Q: What does PET-OMAD-S+D3(BJ) (machine-learned potential) give for a freestanding sheet of Hf<sub>2</sub>ZrSSe<sub>5</sub> (space group Cm, No. 8) (1 layer thick)?
A: The cleavage energy E<sub>cl</sub> is 0.70 J m-2.

Q: What does PBEsol give for the (100) facet of Sr<sub>4</sub>CuCoN<sub>4</sub> (space group C2/m, No. 12) (film 6.2 angstroms in thickness)?
A: The specific surface energy is 0.68 J m-2.

Q: What does PET-OMat-S+D3(BJ) (machine-learned potential) give for the (11-20) facet of In<sub>3</sub>PAs<sub>2</sub> (space group P3m1, No. 156) (film 8.6 angstroms in thickness)?
A: The specific surface energy is 0.68 J m-2.

Task: estimate the revPBE result for the (010) facet of TiSiO<sub>4</sub> (space group Cmmm, No. 65) (film 12.7 angstroms in thickness).
Answer: electron affinity 6.30 eV

Task: estimate the PET-OMat-S (machine-learned potential) result for the (010) facet of CoCuGeSi (space group Pmc2<sub>1</sub>, No. 26) (film 11.5 angstroms in thickness).
Answer: specific surface energy 1.33 J m-2

Task: estimate the LDA result for a freestanding sheet of α-SnO (space group P4/nmm, No. 129) (1 layer thick).
Answer: formation energy -1.38 eV per atom

Task: estimate the PBE result for FePt<sub>2</sub>Ni<sub>4</sub> (space group R-3m, No. 166).
Answer: average volume per atom 12.8 A^3/atom

Q: What does PBEsol give for a (11-20)-oriented slab of ordered Hf<sub>0.5</sub>Zr<sub>0.5</sub> (approx. thickness 8 Å, Ga instead of the outermost Hf)?
A: The DOS near E<sub>F</sub> (about ±0.2 eV) is 1.362 states/eV per atom.